Calculated properties

## Al2InP2As in P3m1, no. 156
PET-OMat-S (machine-learned potential) results
lowest zone-centre optic mode frequency (negative when imaginary): 58.31 cm⁻¹
mean phonon thermal conductivity κph at a temperature of 300 K: 29.82 W/(m·K)
lattice thermal conductivity perpendicular to the c axis at room temperature: 35.07 W/(m·K)
phonon thermal conductivity along the c-axis at room temperature: 19.33 W/(m·K)
average lattice thermal conductivity of the isotopically pure crystal at room temperature: 29.88 W/(m·K)

## AlB2N3 in I-4m2, no. 119, (001) biaxial strain, ε = -1.6%
MS2 results
conduction-band effective mass: 0.43 m_0

## MoWNSi in Pmm2, no. 25
SevenNet-0 (machine-learned potential) results
G_VRH: 51.64 GPa
Hill Young's modulus EH: 145.4 GPa
Poisson's ratio from the Hill-averaged bulk and shear moduli: 0.408
polycrystalline longitudinal elastic wave velocity vl: 5.729 km/s
transverse elastic wave velocity in the polycrystal: 2.259 km/s
Debye temperature from elastic constants: 322.5 K

## zinc-blende ZnS in F-43m
DFT-r2SCAN results
computed band gap: 2.71 eV
measured: band gap 3.8 eV (sphalerite, p-type)